{"compound": "Zn6PtCu3Mg2", "space_group": "Imm2, orthorhombic", "method": "r2SCAN+SOC", "remark": "doubtful", "MgPt2Zn3–MgCu2Zn3 mixing energy (P6/mmm endmembers as reference) [meV per atom]": -9.925}